Simulation summary

At the r2SCAN+rVV10 level, the band of the O-H stretch of hydrogen-bonded OH bonded to Hf (one mode per cell) at the reacting site after the step O-Hf(C5H5)(NMe2)(OH)* + H2O → O-Hf(C5H5)(OH)2* + HNMe2 (earlier: HfCp(NMe2)3 binds at O-H and loses NMe2 as HNMe2, then H2O replaces the grafted group's NMe2 with OH, releasing HNMe2) on α-cristobalite SiO2(101) with 4.9 single silanols per nm² (1.6 nm² cell) (remark: such values missed their lab check in r2SCAN+rVV10; the product may have lower forms) shows a harm. freq. of 3669 cm^-1 and a ν̃_harm with H replaced by ²H of 2675 cm^-1.